{"compound": "FrY2F7", "space_group": "Cmmm", "system": "neutral Y interstitial, 30-atom cell, from the pure elements", "method": "MS-PBEl", "remark": "doubtful: it includes the strain energy of another functional's geometry", "energy of formation [eV]": 4.86}
{"compound": "manganese dioxide", "space_group": "Pnnm, No. 58", "system": "neutral Liᵢ, 24-site supercell, all Δμ = 0 relative to the elemental phases", "method": "DFT-r2SCAN", "remark": "doubtful: it includes the strain energy of another functional's geometry", "energy of formation [eV]": -2.00}
{"compound": "Ba₄Pd₃", "space_group": "I4̄3d, No. 220", "system": "neutral Baᵢ, Ba-rich case, periodic cell with 28 atoms", "method": "DFT-PBEsol", "energy of formation [eV]": 1.57}
{"compound": "FeBiO₄", "space_group": "I4₁md, No. 109", "system": "neutral V_Bi, 36-site supercell, all Δμ = 0 relative to the elemental phases", "method": "DFT-HSE06", "remark": "doubtful: it includes the strain energy of another functional's geometry", "energy of formation [eV]": 10.96}
{"compound": "In₄Ga₂As₅Sb", "space_group": "P1, No. 1", "system": "neutral V_Ga (site 2 of 2), 24-site supercell, all Δμ = 0 relative to the elemental phases", "method": "DFT-r2SCAN", "remark": "doubtful", "energy of formation [eV]": 2.54}
{"compound": "Ir3InAl2", "space_group": "P4/mmm", "system": "neutral Ir-on-Al antisite, 24-atom cell, from the pure elements", "method": "SevenNet-0 (machine-learned potential)", "energy of formation [eV]": 2.47}
{"compound": "Y₄AgZn", "space_group": "P4/mmm, No. 123", "system": "neutral V_Y (next to 4 Zn), 24-site supercell, all Δμ = 0 relative to the elemental phases", "method": "SOGGA", "remark": "doubtful: it includes the strain energy of another functional's geometry", "energy of formation [eV]": 2.24}
{"compound": "PtAu3", "space_group": "C2/m", "system": "neutral H interstitial, 32-atom cell, Pt-rich", "method": "rMS-RPBEl", "remark": "doubtful: it includes the strain energy of another functional's geometry", "energy of formation [eV]": 0.66}
{"compound": "Y₇Pt₃", "space_group": "P6₃mc, No. 186", "system": "neutral V_Y (site 3 of 3), Pt-rich case, periodic cell with 40 atoms", "method": "DFT-PBEsol", "energy of formation [eV]": 0.67}
{"compound": "YRuRh2C", "space_group": "P4/mmm", "system": "neutral Ru-on-Rh antisite, 30-atom cell, from the pure elements", "method": "MS-PBEl", "remark": "doubtful: it includes the strain energy of another functional's geometry", "energy of formation [eV]": 0.38}
{"compound": "CdZn4S5", "space_group": "Cm", "system": "neutral H interstitial, 30-atom cell, from the pure elements", "method": "r2SCAN+rVV10", "energy of formation [eV]": 2.49}
{"compound": "Hf₅ZrRu₆", "space_group": "Cmmm, No. 65", "system": "neutral Zr_Hf (site 3 of 3), 36-site supercell, all Δμ = 0 relative to the elemental phases", "method": "DFT-HSE06", "remark": "doubtful: it includes the strain energy of another functional's geometry", "energy of formation [eV]": 0.26}